DFT results

1. CHCCHCCF₂(ads) → CCCHCCF₂(ads) + H(ads) on Al-terminated θ-phase CuAl₂(001): optB88-vdW//rev-vdW-DF2 (remark: the same calculation in rev-vdW-DF2 missed its lab check) forward barrier E_a,fwd, referenced to the adsorbed reactant 1.43 eV, transition-state level on the energy profile, with the gas-phase reactant as zero -2.54 eV